Computed values

initially bare monoclinic ZrO2 (-111) surface at a HF coverage of 1.5 nm⁻², reaction HF(g) → HF(surface, split or whole), A = 1.33 nm² per surface cell by RPBE//r2SCAN+rVV10 (remark: not checked against measurements) → avg. reaction energy, zero to current coverage -1.31 eV, mean reaction energy between 0.8 nm⁻² and this coverage -1.27 eV